Calculated properties

Within ωB97M-V//ωB97X-D3(BJ), the dissociation of ZnCl2(NH3) into ZnCl(NH3) and Cl in the gas phase (remark: not checked against measurements) is found to have a bond dissociation energy at 0 K of 4.66 eV.
Within RPBE//rev-vdW-DF2, CH2CHCH2(ads) → CH2CHCH(ads) + H(ads) on the Mo(110) surface (remark: not checked against measurements) is found to have a reaction energy (each species adsorbed separately) of -0.35 eV.
Within r²SCAN-D4//ωB97X-D3(BJ), gaseous ReO(NMe2)⁺ (quartet, cation of: (dimethylamido)oxorhenium) (remark: the doublet is spin-contaminated, so the true gap may differ much) is found to have an electronic energy of the doublet relative to the quartet of 0.33 eV.
Within CCSD(T)//ωB97X-D3(BJ), the ionizing collision of an electron with a free WH2Cl2 molecule producing WHCl2 + H⁺ + 2e (remark: not checked against measurements) is found to have a thermochemical threshold energy at 0 K of 16.47 eV.
(cyclopentadienyl)tris(dimethylamido)hafnium adsorbed on a full inhibitor layer of ethanethiol (bound by EtSH → C2H5S* + ½ H2; 6.1 per nm²) on clean Cu(111) surface (1.48 nm² periodic slab model) was studied in rev-vdW-DF2//r²SCAN+rVV10 (remark: not checked against measurements), where its molecular adsorption energy (negative if bound) equals -0.46 eV.
CH3CH(CH2)NC(ads) → CH3C(CH2)NC(ads) + H(ads) on the Ni(111) surface was studied in optB88-vdW//rev-vdW-DF2 (remark: not checked against measurements), where its reaction energy (each species adsorbed separately) equals -0.18 eV.
Within PBE0-D3(BJ), gaseous Pb(NEt2)2 is found to have a shortest Pb-N distance (centre to ligand) of 2.144 Å, a longest Pb-N distance (centre to ligand) of 2.158 Å, an intrinsic atomic orbital charge on the central Pb of 0.65 e and a Bader charge on the central Pb of 1.01 e.
Within harmonic transition-state theory on r²SCAN+rVV10//rev-vdW-DF2, the reaction Ti(C2H5)CpCl2* → TiCpCl2* + C2H5* on Al-terminated Al3Ti(110) (remark: the same calculation in rev-vdW-DF2 missed its lab check on barriers; may include the slab's own magnetism; the barrier may be far too high, as the path may not begin at the reactant's lowest pose) is found to have a log10 of the backward rate constant in s⁻¹ (300 °C, per site at unit coverages) of -1.7.